Relaxed structures from a DFT study of B on C's site next to Mg on C's site in C (Fd-3m)

They can include metastable forms, forms that only their symmetry keeps from distorting, and reference structures, such as a clean host or a free molecule. Many lattices were held, and may come from another functional. Learned potentials proposed many of the starting structures, and made any amorphous part.

A supercell with the defect (1 B, 214 C and 1 Mg atoms, charge +1, net moment 2 μB), relaxed in HSE06:
216
Lattice="0 0 10.6793 0 -10.6793 0 10.6793 0 0" pbc="T T T"
C 0.44 -10.24 0.435
C 4.005 -10.244 0.435
C 7.565 -10.238 0.442
C 2.225 -8.455 0.437
C 5.802 -8.46 0.427
C 9.332 -8.455 0.432
C 0.435 -6.675 0.435
C 4.016 -6.664 0.418
C 7.569 -6.673 0.44
C 2.219 -4.877 0.427
C 5.79 -4.89 0.44
C 9.343 -4.894 0.443
C 0.442 -3.115 0.442
C 4.007 -3.11 0.44
C 7.566 -3.114 0.443
C 2.224 -1.347 0.432
C 5.786 -1.336 0.443
C 9.343 -1.336 0.442
C 3.114 -9.357 1.315
C 10.207 -9.351 1.309
C 6.679 -9.348 1.332
C 1.323 -7.565 1.315
C 4.934 -7.553 1.295
C 8.453 -7.565 1.331
C 6.687 -5.777 1.327
C 10.231 -5.784 1.334
C 3.126 -5.746 1.296
C 1.331 -4 1.333
C 4.903 -3.992 1.327
C 8.456 -4.003 1.333
C 3.115 -2.226 1.331
C 6.676 -2.224 1.333
C 10.23 -2.229 1.331
C 1.328 -0.472 1.309
C 4.895 -0.448 1.334
C 8.45 -0.449 1.331
C 2.214 -10.263 2.202
C 5.794 -10.245 2.225
C 9.334 -10.241 2.22
C 0.417 -8.466 2.202
C 4.045 -8.499 2.185
C 7.567 -8.456 2.222
C 5.812 -6.664 2.214
C 9.341 -6.674 2.224
C 2.181 -6.635 2.185
C 0.435 -4.885 2.225
C 4.015 -4.868 2.214
C 7.569 -4.89 2.222
C 2.224 -3.113 2.222
C 5.789 -3.11 2.222
C 9.341 -3.114 2.223
C 0.439 -1.345 2.22
C 4.006 -1.338 2.224
C 7.566 -1.339 2.223
B 3.481 -7.198 2.748
C 1.183 -9.496 2.977
C 4.915 -9.357 3.115
C 8.452 -9.347 3.113
C 6.682 -7.564 3.114
C 10.224 -7.566 3.116
C 1.323 -5.765 3.115
C 8.453 -5.781 3.114
C 4.934 -5.746 3.103
C 3.116 -3.998 3.114
C 6.683 -3.997 3.113
C 10.228 -3.999 3.114
C 1.333 -2.228 3.114
C 4.898 -2.226 3.114
C 8.45 -2.23 3.114
C 3.113 -0.456 3.116
C 6.681 -0.452 3.114
C 10.208 -0.471 3.112
Mg 2.402 -8.277 3.827
C 0.423 -10.256 3.998
C 4.027 -10.263 4.016
C 7.566 -10.237 4.005
C 5.793 -8.455 4.005
C 9.34 -8.456 4.005
C 0.416 -6.652 4.016
C 7.566 -6.672 4.005
C 4.044 -6.635 4.049
C 2.224 -4.887 4.005
C 5.802 -4.877 4.01
C 9.332 -4.882 4.005
C 0.442 -3.113 4.005
C 4.007 -3.113 4.005
C 7.566 -3.114 4.005
C 2.224 -1.339 4.006
C 5.797 -1.347 4.005
C 9.333 -1.346 4.005
C 6.68 -9.347 4.897
C 10.228 -9.343 4.893
C 4.915 -7.566 4.907
C 8.452 -7.564 4.897
C 3.114 -5.765 4.907
C 6.679 -5.783 4.898
C 10.207 -5.759 4.901
C 1.333 -4 4.897
C 4.897 -4 4.898
C 8.45 -3.999 4.897
C 3.116 -2.228 4.897
C 6.68 -2.23 4.897
C 10.232 -2.226 4.895
C 1.336 -0.451 4.893
C 4.92 -0.473 4.901
C 8.453 -0.448 4.895
C 3.252 -9.496 5.046
C 1.183 -7.427 5.046
C 2.232 -10.257 5.807
C 5.795 -10.24 5.79
C 9.344 -10.235 5.785
C 4.027 -8.466 5.813
C 7.566 -8.455 5.787
C 0.423 -8.448 5.807
C 2.214 -6.652 5.813
C 5.794 -6.675 5.794
C 9.334 -6.67 5.791
C 0.44 -4.885 5.79
C 4.004 -4.886 5.794
C 7.565 -4.892 5.788
C 2.225 -3.113 5.787
C 5.788 -3.115 5.787
C 9.343 -3.113 5.786
C 0.445 -1.336 5.785
C 4.009 -1.345 5.791
C 7.567 -1.337 5.786
C 4.92 -9.351 6.702
C 1.336 -9.343 6.681
C 8.453 -9.346 6.677
C 3.113 -7.566 6.685
C 6.681 -7.565 6.681
C 10.208 -7.562 6.701
C 1.328 -5.759 6.702
C 4.895 -5.784 6.678
C 8.45 -5.781 6.679
C 3.115 -3.999 6.681
C 6.675 -4.005 6.676
C 10.231 -3.999 6.678
C 1.334 -2.226 6.677
C 4.898 -2.229 6.679
C 8.455 -2.224 6.675
C 3.117 -0.472 6.701
C 6.68 -0.449 6.678
C 10.235 -0.445 6.674
C 0.445 -10.235 7.565
C 4.009 -10.241 7.575
C 7.567 -10.237 7.566
C 2.224 -8.456 7.569
C 5.797 -8.455 7.577
C 9.333 -8.455 7.576
C 0.439 -6.67 7.575
C 4.006 -6.674 7.567
C 7.565 -6.673 7.568
C 2.224 -4.882 7.577
C 5.786 -4.894 7.565
C 9.343 -4.893 7.566
C 0.443 -3.113 7.566
C 4.006 -3.114 7.568
C 7.565 -3.114 7.565
C 2.225 -1.347 7.576
C 5.787 -1.337 7.566
C 9.345 -1.335 7.564
C 3.116 -9.347 8.457
C 6.681 -9.347 8.459
C 10.232 -9.346 8.455
C 1.333 -7.564 8.457
C 4.898 -7.565 8.456
C 8.45 -7.564 8.459
C 3.115 -5.781 8.456
C 6.676 -5.783 8.453
C 10.23 -5.781 8.459
C 1.333 -3.999 8.459
C 4.896 -4.003 8.453
C 8.454 -4.003 8.455
C 3.116 -2.23 8.459
C 6.676 -2.225 8.455
C 10.233 -2.224 8.454
C 1.334 -0.448 8.455
C 4.898 -0.45 8.459
C 8.455 -0.446 8.453
C 2.225 -10.237 9.343
C 5.788 -10.238 9.344
C 9.343 -10.237 9.342
C 0.442 -8.455 9.343
C 4.007 -8.456 9.342
C 7.566 -8.455 9.343
C 2.224 -6.672 9.342
C 5.79 -6.673 9.339
C 9.341 -6.673 9.343
C 0.442 -4.892 9.344
C 4.007 -4.89 9.339
C 7.566 -4.893 9.343
C 2.224 -3.114 9.343
C 5.786 -3.114 9.343
C 9.344 -3.114 9.343
C 0.443 -1.337 9.342
C 4.007 -1.339 9.343
C 7.565 -1.336 9.343
C 1.333 -9.347 10.229
C 4.897 -9.348 10.229
C 8.45 -9.347 10.228
C 3.116 -7.564 10.227
C 6.683 -7.563 10.226
C 10.228 -7.564 10.228
C 1.332 -5.783 10.229
C 4.903 -5.777 10.222
C 8.456 -5.783 10.232
C 3.116 -3.997 10.226
C 6.677 -4.002 10.231
C 10.233 -4.005 10.234
C 1.333 -2.23 10.228
C 4.897 -2.224 10.232
C 8.454 -2.225 10.233
C 3.115 -0.452 10.228
C 6.675 -0.447 10.234
C 10.231 -0.449 10.228
